interstitial H in amorphous In-Sn oxide (In:Sn = 9:1), mean over sites by HISS + transition-state theory with r2SCAN prefactors (remark: a learned potential made the glass; not checked against measurements) → log10 proton-transfer rate constant (s⁻¹) at 100 °C, O–H···O → O···H–O, lowest-barrier hop, q = +1 5.4, log10 proton-transfer rate constant (s⁻¹) at 250 °C, O–H···O → O···H–O, lowest-barrier hop, q = +1 7.5, log10 proton-transfer rate constant (s⁻¹) at 400 °C, O–H···O → O···H–O, lowest-barrier hop, q = +1 8.8
H_O (one H on an O site) in amorphous InGaZnO₄, avg. over sites by r2SCAN + transition-state theory (remark: a learned potential made the glass; not checked against measurements; in r2SCAN it would probably ionise first at some sites) → log10 hopping rate [s⁻¹], easiest (lowest-Ea) H hop among metals, charge +1, 100 °C -10.9, log10 hopping rate [s⁻¹], easiest (lowest-Ea) H hop among metals, charge +1, 250 °C -4.0, log10 hopping rate [s⁻¹], easiest (lowest-Ea) H hop among metals, charge +1, 400 °C -0.1
interstitial O in amorphous In-Ga-Zn oxide (In:Ga:Zn = 5:1:6), mean over sites by HSE06 + transition-state theory with r2SCAN prefactors (remark: a learned potential made the glass; not checked against measurements; it may sooner change its charge at most sites; a lower hop is often missed) → lg of the lowest-barrier O-O bond exchange rate to another O pair in s⁻¹, charge 0, at 100 °C -6.4, lg of the lowest-barrier O-O bond exchange rate to another O pair in s⁻¹, charge 0, at 250 °C -0.8, lg of the lowest-barrier O-O bond exchange rate to another O pair in s⁻¹, charge 0, at 400 °C 2.3
interstitial H in amorphous Ga-Sn-Zn oxide (Ga:Sn:Zn = 1:2:4), mean over sites by HSE06 + transition-state theory with r2SCAN prefactors (remark: a learned potential made the glass; not checked against measurements; a larger cell would probably lower r2SCAN's barrier at some sites) → log10(rate/s⁻¹) at T = 100 °C, hydroxyl formation from H bound to metal, lowest-barrier hop, defect charge -1 2.6, log10(rate/s⁻¹) at T = 250 °C, hydroxyl formation from H bound to metal, lowest-barrier hop, defect charge -1 5.7, log10(rate/s⁻¹) at T = 400 °C, hydroxyl formation from H bound to metal, lowest-barrier hop, defect charge -1 7.5